Calculated properties

With r2SCAN+rVV10 on r2SCAN geometries, we obtain for an extra Al atom in borosilicate glass with four B to 15 Si (total charge 0, sample mean over the set of cells) (remark: not checked against measurements; the glass is a bond-switching model; a lower path may be missing) a migration barrier over 10 Å from the lowest-energy site of 2.21 eV.